Crystal	Symmetry	System	Method	Result
GeP2	Pbam	gap: G0W0, wavelength: 589, thickness: 500	r2SCAN with independent particles and G0W0's gap, where absorption reaches 1 per μm	absorption onset (α = 1 μm⁻¹) 2.33 eV
Br6CdTh	P-31c	-	r2SCAN+D4	formation energy from the elements -1.60 eV atom⁻¹
MgMoO6Se	P2_1	-	r2SCAN+U	volume per atom 14.4 Å^3/atom
F6Ni2Pb	P4_2/mnm	-	r2SCAN+U	largest local moment 1.73 μB; saturation magnetisation μ_0M_s 0.00 T; ferromagnetic stabilization energy relative to the lowest competing magnetic order -64 meV per magnetic atom